| compound | symmetry | system | functional | remark | result |
|---|---|---|---|---|---|
| monoclinic hafnium dioxide | - | gold on the hafnium site (AuHf), net spin 0 μB at charge -1 and 1 μB at charge -2 | hybrid DFT (HSE06) | such energies were too low in their lab check | vertical transition energy for radiative electron capture, initial charge state -1 0.94 eV; vertical electron photoionization energy of the defect in charge state -2 3.67 eV |
| diamond cubic Si | Fd-3m | Zn on Si's site next to interstitial Li, net spin 1 μB at charge 0 and 0 μB at charge -1 | HISS | such values missed their lab check | vertical transition energy for radiative electron capture, initial charge state 0 0.83 eV; vertical electron photoionization energy of the defect in charge state -1 1.19 eV; vertical emission energy for radiative hole capture at charge state -1 0.23 eV; Franck-Condon photoionization energy for hole release from charge 0 0.59 eV |
| monoclinic zirconium oxide | P21/c, No. 14 | lithium on the zirconium site (LiZr), net spin 1 μB at charge -2 and 0 μB at charge -3 | HISS | one charge is never the lowest (negative U); such values missed their lab check | vertical transition energy for radiative electron capture, initial charge state -2 2.53 eV; vertical electron photoionization energy of the defect in charge state -3 5.80 eV |
| alpha-quartz silicon dioxide | P3221, No. 154 | mercury on the silicon site (HgSi), net spin 1 μB at charge +1 and 0 μB at charge 0 | DD-r2SCAN | it has rearranged away from the named sites; the same atoms are lower as another defect; such values missed their lab check | vertical transition energy for radiative electron capture, initial charge state +1 6.83 eV; vertical electron photoionization energy of the defect in charge state 0 9.42 eV; vertical emission energy for radiative hole capture at charge state 0 1.16 eV; Franck-Condon photoionization energy for hole release from charge +1 3.75 eV |